Computed values

tetragonal Al₆NbW (P4/mmm); r²SCAN; 400–700 nm absorption cross section per volume of a sphere in water in the small-particle limit 5.8 μm²/μm³; 700–1350 nm absorption cross section per volume of a sphere in water in the small-particle limit 3.4 μm²/μm³